Simulation summary

[r²SCAN] K3Pd8Hg (01-12) (R3m): surface energy γ = 0.87 J/m2
[r²SCAN] BaSi3O7 (Ama2), (010) surface: surface energy γ = 0.52 J/m2
[r²SCAN] Sr2CaAlO4F (Ima2), (101) surface (remark: may be polar): surface energy γ = 1.60 J/m2
[r²SCAN] YAg3Sc2S6 (0001) (P31m): surface energy γ = 0.59 J/m2
[r²SCAN] La2BeB7 (111) (Pmc21): surface energy γ = 1.90 J/m2
[r²SCAN] LaTmO2Te (001) (I4mm) (remark: may be polar): surface energy γ = 0.77 J/m2
[r²SCAN] InSbSe (10-13) (P3m1) (remark: may be polar): surface energy γ = 0.48 J/m2
[r²SCAN] Mg2As2O7 (12-2) (P21/c): surface energy γ = 0.92 J/m2
[r²SCAN] MnP-type NiSi (111) (Pnma), no spin: surface energy γ = 1.81 J/m2
[r²SCAN] IrCd4 (310) (Im-3m): surface energy γ = 0.98 J/m2
[r²SCAN] Ba2TiO4 (P21/c), (011) surface: surface energy γ = 0.70 J/m2
[r²SCAN] LuY4Co4Al3 (021) (Cmcm): surface energy γ = 1.38 J/m2
[r²SCAN] Zn2PtO4 (001) (Cm): surface energy γ = 1.45 J/m2
[r²SCAN] Mn3Os2Si (010) (Immm): surface energy γ = 2.37 J/m2
[r²SCAN] Na2S2O7 (001) (P-1): surface energy γ = 0.17 J/m2
[r²SCAN] Pt3InGa5 (101) (Imm2): surface energy γ = 0.91 J/m2
[r²SCAN] Ti3NbGaGe7 (10-2) (C2): surface energy γ = 1.51 J/m2
[r²SCAN+rVV10] Ba2AgO3 (112) (Immm): surface energy γ = 0.92 J/m2
[r²SCAN] Ti8O2N3 (C2/m), (221) surface: surface energy γ = 1.64 J/m2
[r²SCAN] Ta4Rh9Pt7 (115) (Pmm2): surface energy γ = 2.26 J/m2
[LDA] Ni2GeAs (P-6m2), (11-23) surface, no spin: surface energy γ = 1.45 J/m2
[r²SCAN] RhPt6Ge (321) (I4mm): surface energy γ = 1.72 J/m2
[r²SCAN+rVV10] TlInSe2 (10-13) (P63/mmc): surface energy γ = 0.47 J/m2
[r²SCAN] Zr3Se (P42/n), (110) surface: surface energy γ = 1.43 J/m2
[r²SCAN] Ti2Cu2O (0001) (P-3m1): surface energy γ = 1.37 J/m2
[r²SCAN] OsNb8Mo3O32 (100) (P1): surface energy γ = 0.68 J/m2
[r²SCAN] ordered Ta0.5Nb0.5 (212) (P4/nmm): surface energy γ = 2.71 J/m2
[r²SCAN+rVV10] RhBi3 (102) (Pnma): surface energy γ = 0.47 J/m2
[r²SCAN+rVV10] Ga17As15 (I-43m), (211) surface: surface energy γ = 0.98 J/m2
[GGA-PBEsol] HfPb (001) (P4/nmm): surface energy γ = 0.14 J/m2
[r²SCAN] ZrCo2Si2 (103) (I4/mmm), no spin: surface energy γ = 2.18 J/m2
[r²SCAN+rVV10] CuGeSbTe (111) (P-421m): surface energy γ = 0.57 J/m2